Calculated properties

LDA predicts that a free-standing 2D crystal of Sn2SeTe (on the lattice of Ge2SeTe) (remark: doubtful: the cells may differ in a second way, such as a distortion that only some of them made, so their differences needn't come from the stated change) has a work function of 3.86 eV.
LDA predicts that a free-standing 2D crystal of CrTe2 has a work function of 5.13 eV.
PBEsol predicts that a free-standing 2D crystal of WMoTe4 (-2% uniaxial strain along a shortest lattice vector) has a work function of 4.39 eV.
PBE gives a free-standing 2D crystal of VSnS4 (+2% uniaxial strain in its plane, at right angles to a shortest lattice vector, other dimensions held) a work function of 5.96 eV.
rSCAN predicts that a sheet of NbSSe (on the lattice of MoSSe) (remark: doubtful) has a work function of 5.95 eV.
r2SCAN predicts that a sheet of CrS2 (remark: doubtful) has a work function of 5.20 eV.
LDA predicts that a sheet of WSe2 has a work function of 5.14 eV.
LDA gives a free-standing 2D crystal of Ti2SSe3 (-1.5% uniaxial strain in its plane, at right angles to a shortest lattice vector) a work function of 5.57 eV.